Calculated properties

- Al3Ni2 in P-3m1, Ir replacing Al, most stable of the symmetry-inequivalent sites, chemical-potential limits from the pure elements or the onset of spontaneous vacancies, other compounds neglected: PBEsol on r2SCAN geometries (remark: not checked against measurements) Ir impurity formation energy in the Ni-rich limit, referenced to bulk Ir 0.29 eV, Ir impurity formation energy in the Al-rich limit, referenced to bulk Ir 1.32 eV
- tantalum(IV) carbide in Fm-3m, interstitial P, most stable site: P substituting for C with the C atom pushed out, P with 1 C neighbours, C atoms relaxed off their lattice sites, PH3 as P source, H2 released: r2SCAN+rVV10 on rescaled r2SCAN geometries (remark: not checked against measurements; the small cell strains the interstitial, raising its energy) solution energy E_sol excluding zero-point energy 7.03 eV, impurity solution energy after r2SCAN zero-point correction 6.88 eV
- Cr_i in amorphous InGaZnO4, charge +4, Fermi level at the gap centre, ⟨lowest-energy site⟩ averaged over the simulation cells: HSE06 on r2SCAN geometries (remark: not checked against measurements; a learned potential made the glass) solution energy with a gas-phase Cr atom as reference -7.41 eV
- interstitial Fe in a-SiN:H with 20 at.% H, charge +3, Fermi level at the gap centre, ⟨lowest-energy site⟩ averaged over the simulation cells: r2SCAN+rVV10 on r2SCAN geometries (remark: not checked against measurements; the glass is a bond-switching model; the guest binds to a flaw of the glass in some cells) solution energy referenced to bulk Fe 5.55 eV, solution energy with a gas-phase Fe atom as reference 0.66 eV
- rhodium monosilicide in Pnma, Mo replacing Rh, rich limits from the elemental reference phases or the onset of spontaneous vacancy formation, neglecting secondary compound phases: optB86b-vdW on r2SCAN geometries (remark: not checked against measurements) Mo impurity formation energy in the Rh-rich limit, referenced to bulk Mo 1.87 eV, Mo impurity formation energy in the Si-rich limit, referenced to bulk Mo 0.30 eV
- AlMo3 in Pm-3n, Pd replacing Al: PBEsol on r2SCAN geometries (remark: not checked against measurements) Pd impurity formation energy, referenced to bulk Pd and bulk Al 1.23 eV
- Nb4N3 in I4/mmm, interstitial Ni: RPBE on r2SCAN geometries (remark: not checked against measurements) solution energy of Ni relative to bulk Ni 2.03 eV
- iridium monosilicide in Pnma, vanadium replacing Ir, rich limits from the elemental reference phases or the onset of spontaneous vacancy formation, neglecting secondary compound phases: PBEsol on r2SCAN geometries (remark: not checked against measurements) V impurity formation energy in the Ir-rich limit, referenced to bulk V 0.74 eV, V impurity formation energy in the Si-rich limit, referenced to bulk V -0.71 eV